Calculated properties

4H-Ge in P63/mmc by r2SCAN (remark: without LO-TO splitting) => highest zone-center phonon frequency 297 cm⁻¹ [lab value: Ge (diamond, Fd-3m): highest zone-centre phonon = 300.7 cm⁻¹ (single crystal, 298 K, Raman scattering)]
Ba2 Bi3 P1 Pd4 in P4mm by PET-OMat-S (machine-learned potential) (remark: without LO-TO splitting) => highest zone-center phonon frequency 257 cm⁻¹